Calculated properties

Formula	Space group	Case	Method	Minimum direct CB1–CB2 splitting near the CBM (HSE06, up to 5 eV) [eV]
beryllium silicon nitride (BeSiN<sub>2</sub>)	Pmc2<sub>1</sub>	-	hybrid DFT (HSE06)	2.17
yttrium arsenate (YAsO<sub>4</sub>)	P4/nbm	-	hybrid DFT (HSE06)	1.34
Al<sub>2</sub>Ge<sub>3</sub>O<sub>9</sub>	P321	carriers: electrons	hybrid DFT (HSE06)	1.71
CaScAl3O7	P-1	carriers: electrons	hybrid DFT (HSE06)	1.16